Computed values

crystal & space group & measured & functional & E$_f$ [eV atom⁻¹] \\
\hline
IrOsSrSi$_2$ & I$\bar{4}$m2 & - & r2SCAN meta-GGA & -0.76 \\
ScLiS$_2$ & P6$_3$mc & - & r2SCAN+rVV10 & -2.00 \\
TeS2 & R-3m & - & r2SCAN+D4 & 0.10 \\
AuBa$_2$P & Fm$\bar{3}$m & - & r2SCANh & -1.07 \\
BeMg$_2$TeSe$_2$ & P3m1 & - & r2SCAN+rVV10 & -1.10 \\
Bi$_4$Sn$_4$MgY$_4$Li$_3$ & P$\bar{4}$2m & - & r2SCAN+rVV10 & -0.70 \\
FeRhO3 & R-3 & - & r2SCAN+U & -1.30 \\
BeZnCu$_2$Te$_4$ & I$\bar{4}$2m & - & r2SCAN+rVV10 & -0.23 \\
β-lead(II) oxide & - & formation enthalpy -218.1 kJ/mol (massicot, 298.15 K) & r2SCAN meta-GGA & -1.24 \\
ScGeTe & P4/nmm & - & r2SCAN+rVV10 & -0.90 \\
HfTiNbTc & F-43m & - & DFT (PBEsol) & -0.10 \\
CsB$_{12}$N$_{15}$ & P1 & - & r2SCAN meta-GGA & -1.19 \\